monoclinic ZrO₂ (P2₁/c), Os(Zr) defect, charge -1, spin 1/2, about C1 symmetry, nucleus: O with 3 Zr at 2.14 to 2.28 Å and 1 Os at 2.16 Å, 2.16 Å from the atom with the most spin / r²SCAN on HSE06 geometries / quadrupolar coupling constant χ of oxygen-17 -2.61 MHz / site spin magnetisation (Voronoi-cell integration) 0.025 electrons
Co (P6₃/mmc), sheared along [0001] on (11-20), cell otherwise free to relax / PBEsol (remark: past the first instability in PBEsol) / relative change in shear-plane spacing at 12.2% shear strain -0.9 % / relative change in shear-plane spacing at 14% shear strain -1.2 % / relative change in shear-plane spacing at 15.5% shear strain -1.5 % / relative change in shear-plane spacing at 17.5% shear strain -2.0 % / relative change in shear-plane spacing at 21% shear strain -3.5 %
β-Si₃N₄, Rhᵢ defect, charge -3, atom: Rh with 4 Si at 2.32 to 2.46 Å and 7 N at 2.60 to 2.94 Å, part of the defect / HSE06 ΔSCF on r²SCAN geometries (remark: such values missed their lab check, which had only other elements; metastable, as the same atoms form a lower defect) / Rh 3d BE shift referenced to the Rh_i defect with charge -1 0.66 eV
acetylacetone (enol) adsorbed on bare rutile GeO2(110), non-dissociative adsorption, θ = 0.93 nm⁻² / r²SCAN+rVV10 (remark: at best metastable, as a reacted form is lower in r2SCAN+rVV10) / shortest O-Ge bond length between adsorbate and surface 2.00 Å / largest change in C-O bond length on adsorption 0.038 Å / largest change in O-H bond length on adsorption -0.037 Å / largest change in C–C bond distance upon adsorption -0.021 Å
amorphous In-Ga oxide (In:Ga = 1:2), O atom (of a hydroxyl; neighbours Ga at 1.97 Å (which has 4 O), Ga at 1.98 Å (5 O), In at 2.42 Å (6 O); H at 0.998 Å; 1.0 Å from the defect) at interstitial H (charge -1; as a hydroxyl; nearest metals Ga at 2.3 Å, Ga at 2.5 Å, Ga at 2.5 Å, Ga at 2.6 Å and In at 3.0 Å) / LAK ΔSCF on r²SCAN geometries (remark: a learned potential made the glass; metals trap two of the electrons, and in HSE06 such forms are almost never as stable as charge +1; includes a lasting rearrangement of the glass; without the cell's charged background, about 0.2 eV higher per unit of positive charge) / O 1s binding energy relative to the average for oxygen in the defect-free film 2.26 eV
amorphous Si₂N₂O with 1.7 NH₂/nm², 3.4 OH/nm² and 3.4 NH/nm², band of the symmetric Si-N stretch of NH bonded to two Si (one mode per cell), cell covering 1.2 square nanometres / r²SCAN+rVV10 (remark: one small patch, and a learned potential made the glass; less sure, as it couples to atoms that were held) / contribution of the assigned motion to the band 63 %
hydroxylated w-ZnO(0001) with a bridging OH coverage of 5.6 nm⁻², surface Zn atom (bonded to 4 O, and to F of the adsorbate; 1.1 Å below the adsorbate-free surface's top heavy atom) beside intact adsorbed ClF3, adsorbate coverage of 0.92 per nm² / r²SCAN+rVV10 (remark: the slab has an unscreened polarization field; partly dissociated, with a bond stretched by over 18%; at best metastable, as a reacted form is lower; a bond of the surface opens) / shortest Zn-O bond distance 2.00 Å / largest bonded Zn–O distance 2.19 Å / Zn–F bond length to the adsorbate 2.05 Å
Hf₀.₅Zr₀.₅O₂:Tm (Pca2₁, 12.5% cation-site substitution, 3.12% of O sites vacant for charge balance), fully relaxed (zero stress), one Hf₁₄Zr₁₄Tm₄O₆₂ SQS realization, single ferroelectric domain, Voigt axes 1 ∥ long lattice vector and 3 ∥ P counted from fluorite / r²SCAN+rVV10 (remark: not checked against measurements) / C11 343 GPa / C22 386 GPa / C33 390 GPa / C23 134 GPa / C13 118 GPa / C12 149 GPa
Zn substituting for Cu at the Al-terminated θ-CuAl₂(001)/bilayer graphene coincidence interface, 1.08 nm² per solute atom, 3:20 coincidence of surface unit cells, 15° in-plane rotation, strain in graphene of 3.5% and -0.4% / r²SCAN+rVV10 (remark: not checked against measurements; an idealized interface, with no sites tried inside the graphene) / E_seg,FS (substitutional site in bulk CuAl₂, solute on the CuAl₂ fracture surface, negative if favourable) -0.05 eV
OH-terminated α-cristobalite SiO₂(101) with 4.9 single Si-OH groups per nm², band of the O-H stretch of weakly hydrogen-bonded OH bonded to Si (one mode per cell) at the reacting site before the step O-SiMe3* + SiH2Cl2 → O-SiH2Cl* + SiMe3Cl (earlier: SiMe3(NMe2) binds at O-H and loses NMe2 as HNMe2), cell covering 1.6 square nanometres / r²SCAN+rVV10 (remark: such values missed their lab check in r2SCAN+rVV10; rough for a hydrogen-bonded group) / anharmonic wavenumber estimated from a Morse potential 3497 cm⁻¹
initially bare Al(110), then modified (added F: 13.3 per nm²), recoil ejection of F from the surface, kick along the outward normal to the F atom, which has 1 F-Al bond to the surface and is outermost, 0.90 nm² cell at 0 K / r²SCAN molecular dynamics (remark: this method missed its lab check on differences between elements' cohesive energies; a weaker kick sends it skimming sideways, and might free it in the end; from the kinematics of one elastic head-on hit from behind, so not a sputtering threshold) / minimum He projectile energy E_min for the threshold recoil 15.6 eV / minimum Ne projectile energy E_min for the threshold recoil 8.99 eV / minimum Ar projectile energy E_min for the threshold recoil 10.3 eV / minimum Kr projectile energy E_min for the threshold recoil 14.9 eV / minimum Xe projectile energy E_min for the threshold recoil 20.3 eV / knock-on threshold (incident electron energy) 72.6 keV
gaseous Co(CO)2(NMe3), name: dicarbonyl(trimethylamine)cobalt / ωB97M-V//ωB97X-D3(BJ) (remark: not checked against measurements) / ionization energy (adiabatic) 5.47 eV
(0001)-oriented α-Al₂O₃ with a hydroxylated surface, 15.3 bridge-bonded OH per nm², reaction O-H* + Co(iPr-amd)2 → O-Co(iPr-amd)* + HiPr-amd (first ligand exchange; iPr-amd = N,N'-diisopropylacetamidinato), cell cross-section 1.37 nm² parallel to the surface / transition-state theory on r²SCAN+rVV10 (remark: this method missed its lab check on barriers; crowded by its periodic images; the products lie above the transition state) / log10 of the surface reaction rate constant in s⁻¹, starting from the adsorbed state, at 100 °C 8.3 / log10 of the surface reaction rate constant in s⁻¹, starting from the adsorbed state, at 200 °C 9.2 / log10 of the surface reaction rate constant in s⁻¹, starting from the adsorbed state, at 300 °C 9.9 / log10 of the surface reaction rate constant in s⁻¹, starting from the adsorbed state, at 400 °C 10.3
a-GaZnO (Ga:Zn = 1:2), O atom (bonded to 1 Ga and 3 Zn; 3.36 Å from the defect) at an O vacancy with one H 4.0 Å away (charge -1; as H on metal; the missing O was bonded to 1 Ga and 2 Zn; the metals nearest to the vacant site are Zn at 1.4 Å, Zn at 1.7 Å, Ga at 2.1 Å, Ga at 3.1 Å and Zn at 3.2 Å) / LAK on r²SCAN geometries (remark: such values missed their lab check; a learned potential made the glass; metals trap two of the electrons, and in HSE06 such forms are almost never as stable as charge +1) / C_Q (e²qQ/h) of ¹⁷O -1.53 MHz
a-InZnO (In:Zn = 1:3), O atom (bonded to 1 In and 3 Zn at 1.95 to 2.14 Å), pristine structure from quench run 6 / LAK on r²SCAN geometries (remark: such values missed their lab check; a learned potential made the glass) / C_Q (e²qQ/h) of ¹⁷O -2.31 MHz
substitutional In on the Ta site in amorphous Ta₃₉Al₁₄N₄₇, unweighted average over sites / RPBE on r²SCAN geometries (remark: not checked against measurements; a learned potential made the glass) / E_f of the substitutional defect relative to bulk In and bulk Ta 2.83 eV
La₂O₃ (0001) (hexagonal, hydroxylated, 10.0 OH/nm²), reaction O-H* + O-AlMe2* → (O)2AlMe* + CH4 (later ligand exchange; following O-H* + AlMe3 → O-AlMe2* + CH4; the grafted Al is bonded to one O and one OH of the surface), cell cross-section 1.20 nm² parallel to the surface / r²SCAN+rVV10 (remark: other bonds change too) / net Bader charge of the reacting Al atom at the saddle point 2.50 e / net Bader charge of the reacting C atom at the saddle point -0.52 e
reaction Rh(C2H4)2(Cp)* → Rh(C2H4)(Cp)* + C2H4* on Rh(100) / harmonic transition-state theory on RPBE//rev-vdW-DF2 (remark: a bond is so stretched that an adsorbate may be little more than its pieces; a pose with a barely broken bond is lower; an earlier saddle may be higher) / log10 of the reverse rate constant in s⁻¹ at 300 °C, per site at unit coverages 2.4
Ni (Fm-3m), Bᵢ defect, ferromagnetic state, in equilibrium with 1 bar B₂H₆ and 1 bar H₂, in the absence of compound formation / RPBE (remark: this method missed its lab check on heats of solution; beyond the dilute limit, so only a formal value) / common logarithm of the equilibrium B-to-host atom ratio in solid solution at 100 °C 3.8 / common logarithm of the equilibrium B-to-host atom ratio in solid solution at 400 °C 4.4 / common logarithm of the equilibrium B-to-host atom ratio in solid solution at 800 °C 4.7
diamond(111), with one H on each top C atom, etch step (*C)2CH2 + H(g) → (*C)CH3 + *C• (H• breaking the C-C back bond; once the site has reacted with 1 H2), 0.88 nm² cell / transition-state theory on r²SCAN+rVV10 (remark: this method missed its lab check on barriers; semilocal DFT tends to lower or remove radicals' barriers) / log10 of the rate per empty site in s⁻¹ for gas-phase reactant at 1 Torr crossing the barrier at 25 °C -9.6 / log10 of the rate per empty site in s⁻¹ for gas-phase reactant at 1 Torr crossing the barrier at 250 °C -3.3 / log10 of the rate per empty site in s⁻¹ for gas-phase reactant at 1 Torr crossing the barrier at 600 °C 0.1 / log10 of the surface reaction rate constant in s⁻¹ at 25 °C, from the adsorbed state -4.1
Al(C2H5)3 adsorbed on Al-terminated γ-TiAl(110) precovered with 17.5 Al per nm², 1.37 nm² cell / rev-vdW-DF2 / q_ads (Bader) -0.31 e / Δφ on adsorption -0.24 eV / maximum harmonic vibrational wavenumber of the adsorbate 3015 cm⁻¹
protonolysis reaction InCl₂F(g) + HCl(g) → InCl₃(g) + HF(g) / r²SCAN-D4//ωB97X-D3(BJ) / molar reaction enthalpy ΔrH at T = 298 K -50.1 kJ/mol
a-InGaO (In:Ga = 1:5), O atom (bonded to 1 In and 2 Ga; 3.53 Å from the defect) at interstitial H (charge -1; as a hydroxyl; nearest metals Ga at 2.2 Å, In at 2.6 Å, Ga at 2.8 Å, Ga at 2.8 Å and Ga at 3.1 Å) / r2SCAN (remark: not checked against measurements; a learned potential made the glass; metals trap two of the electrons, and in HSE06 such forms are almost never as stable as charge +1; includes a lasting rearrangement of the glass; without the cell's charged background, about 0.2 eV higher per unit of positive charge; with the core hole its sign may differ) / initial-state O 1s core-level binding energy shift relative to the O average in the defect-free film -1.13 eV / initial-state O 1s core-level shift (CLS) from the same atom's binding energy in the pristine structure -1.12 eV
amorphous 1:4:1 indium-gallium-zinc oxide, O atom (neighbours Ga at 1.81 Å (which has 4 O), Ga at 1.94 Å (6 O), Ga at 1.98 Å (5 O)), non-defective cell, melt-quench realization 1, spectrum broadened by 1 eV, photon energies calibrated using the experimental ZnO peak / r²SCAN with half a core hole (remark: such values missed their lab check; a learned potential made the glass) / oxygen K-edge XAS onset (0.25 Mb cross-section threshold) 532.57 eV / O K-edge XAS centroid (528–548 eV) 539.34 eV / photon energy of the 1st of 2 absorption maxima at the oxygen K edge 534.8 eV / position of the 2nd of 2 oxygen K-edge absorption peaks 539.1 eV